| Crystal | Space group | Case | Functional | Remark | m_e* [m_e] |
|---|---|---|---|---|---|
| NASICON-type RbSn2P3O12 | - | - | r2SCAN | - | 0.52 |
| TiSiO4 | F-43m | - | PBEsol | - | 3.73 |
| rhombohedral GaAl3O6 | R3, no. 146 | - | PBEsol | - | 0.37 |
| tetragonal ScCuTi2O6 | I-42m, no. 121 | - | optB88-vdW | doubtful | 1.60 |
| trigonal Zn5HgSe6 | P3m1, no. 156 | - | LAK | - | 0.15 |
| monoclinic Sc2Ti2O7 | C2/m, no. 12 | (010)-plane biaxial strain: +1.5% | GLLB-SC | doubtful | 4.49 |
| Cu2ScGaO4 | P312 | - | WC | - | 0.56 |
| tetragonal InGa4As5 | I-4, no. 82 | - | r2SCAN | - | 0.04 |
| Al4As3Sb | R3m | +2.4% biaxial strain in the (10-10) plane | mBJ | - | 0.38 |
| CdZnSi2O6 | R3 | +4.5% biaxial strain in the (0001) plane | PBE+D3(BJ) | - | 0.27 |
| monoclinic Mg6SnZnSe8 | C2/m, no. 12 | - | SCAN | - | 0.30 |
| rhombohedral HfZr4O10 | R-3m, no. 166 | - | PBE | - | 0.89 |